First-principles data

1. SrPdTe [I41md]: PET-OMAD-S (machine-learned potential) volume 26.5 Å³/atom
2. intermetallic Sr2Mg6Zn3 [P31m, No. 157]: PBEsol D(E) averaged from about 0.4 eV below to about 0.4 eV above EF 0.611 states/eV per atom
3. YPdAl [Pnma], (001) surface, 15.3 Å film: PBEsol work function 3.30 eV
4. intermetallic NiCu3 (001) surface [Pmmn, No. 59], 17.2 Å thick film: r²SCAN surface formation energy 1.73 J/m²
5. intermetallic V8W (100) surface [I4/mmm, No. 139], 8.9 Å thick film: PET-OMat-S (machine-learned potential) surface formation energy 2.47 J/m²
6. ordered Cs0.5Rb0.5CaH3 [Fm-3m, No. 225]: PET-OMat-S+D3(BJ) (machine-learned potential) bulk modulus B0 25 GPa
7. intermetallic BaMnIn3 [Pm-3m, No. 221]: PET-OMat-S (machine-learned potential) longitudinal wave velocity of the polycrystalline aggregate 3.621 km s⁻¹, transverse elastic wave velocity in the polycrystal 2.127 km s⁻¹, elastic-constant Debye temperature TD 233.1 K
8. In2AlSb3 [Imm2]: r²SCAN computed energy gap 0.63 eV
9. Hf5Ti2C7 (hafnium titanium carbide) [C2/m, No. 12], point defect N_C (site 2 of 4), substituted fraction x = 1/21: PET-OMat-S (machine-learned potential) substitutional energy -2.35 eV
10. NbNiGe (niobium nickel germanide) [Pnma, No. 62]: LDA (remark: doubtful: it includes the strain energy of another functional's geometry) E_f -0.58 eV/atom
11. MgCd2SnO4 (magnesium cadmium tin oxide) [Amm2, No. 38]: GW (G0W0 from r2SCAN) computed gap between the highest occupied and lowest unoccupied levels 1.345 eV
12. ordered Cd0.25Zn0.75S (010) surface [Pmn2_1, No. 31], 13.4 Å thick film: Stillinger-Weber (force field) surface formation energy 0.92 J/m²
13. intermetallic Ba4MgAg2 [P6_3/mmc, No. 194], neutral point defect Mg_Ag, vs. pure elements, 42 atoms/cell: PBEsol defect formation energy 0.48 eV
14. intermetallic Co3Pd3Ni (11-20) surface [R3m, No. 160], 3.9 Å thick film: PBEsol D(E) averaged from about 0.2 eV below to about 0.2 eV above EF 1.497 states/eV per atom, degree of spin polarisation around EF -69.83 %, largest single-site spin moment (m_max) 2.029 μB
15. MnRh2Ga [Fm-3m], (110) surface, 10.6 Å film: N12 work function 4.30 eV
16. Mo2N3 [Cm], (010) surface, 8.5 Å film: HISS ionization potential (IP) 4.64 eV
17. Sc5In2GaN8 [Cm], neutral N vacancy (site 6 of 8), 32-atom cell, from the pure elements: HSE06 (remark: doubtful: it includes the strain energy of another functional's geometry) defect formation energy 2.98 eV
18. AlCaAsO [P6_3mc, No. 186]: HLE16 hole conductivity effective mass (directional harmonic mean) 0.383 m0
19. ordered Hf0.6Ti0.4Se2 [C2/m, No. 12], 2D sheet, thickness of 2 layers: r2SCAN+D3(BJ) cleavage energy Ecl 0.38 J/m²
20. Ti2ZnN (titanium zinc nitride), (10-10) thin film, ~13 Å thick, outermost Ti replaced by Hf: r²SCAN computed energy gap 0.00 eV
21. Mn2FeGe (manganese iron germanide) [F-43m, No. 216], (110) facet, 6.0 Å thick film: PBEsol (remark: doubtful) D(E) averaged from about 0.2 eV below to about 0.2 eV above EF 1.083 states/eV per atom, degree of spin polarisation around EF 10.89 %, largest single-site spin moment (m_max) 3.001 μB
22. wurtzite MgTe [P63mc], Si substituting for Te, 1 in 18: r2SCAN+rVV10 net spin magnetization integrated over the cell 2 μB, largest single-site spin moment (m_max) 0.746 μB
23. VMoS3Te [P3m1, No. 156], point defect I_Te (next to 3 Mo), 25% I doping: LDA D(E) averaged from about 0.4 eV below to about 0.4 eV above EF 0.563 states/eV per atom, net spin magnetization integrated over the cell 0.000 μB, largest single-site spin moment (m_max) 0.000 μB
24. ordered Cd0.2Zn0.8S0.4Te0.6 (010) surface [Cm, No. 8], 6.2 Å thick film: optPBE-vdW ionization potential (IP) 5.68 eV
25. Hf5In [P-62m], (10-10) surface, 9.4 Å film: HSE06 D(E) averaged from about 0.2 eV below to about 0.2 eV above EF 0.719 states/eV per atom
26. Zr4Ti7VMo4 [C2/m], far pair: HSE06 (remark: doubtful: it includes the strain energy of another functional's geometry) defect–defect interaction energy (negative if attractive) -0.035 eV
27. B1 cadmium oxide, point defect As_Cd, substituted fraction x = 1/16: N12 D(E) averaged from about 0.4 eV below to about 0.4 eV above EF 0.050 states/eV per atom
28. Ba4Sb3 [I-43d], Cs substituting for Ba, 1 in 16: MS-B86bl D(E) averaged from about 0.4 eV below to about 0.4 eV above EF 1.009 states/eV per atom
29. Sc3C (scandium carbide) [R-3m, No. 166], (11-20) facet, 4.9 Å thick film: HSE06 work function 3.21 eV
30. Sc3Fe8Ga [Cm], Pt substituting for Fe (site 1 of 4), 1 in 24: HSE06 D(E) averaged from about 0.4 eV below to about 0.4 eV above EF 0.440 states/eV per atom, degree of spin polarisation around EF -34.42 %, net spin magnetization integrated over the cell 52.46 μB, largest single-site spin moment (m_max) 2.975 μB
31. V2NbTa2C5 (vanadium niobium tantalum carbide) [I4/mmm, No. 139], (110) facet, 8.7 Å thick film: HSE06 computed energy gap 0.00 eV
32. intermetallic BaGaAl [P4/nmm, No. 129]: optB88-vdW (remark: doubtful: it includes the strain energy of another functional's geometry) E_f -0.47 eV/atom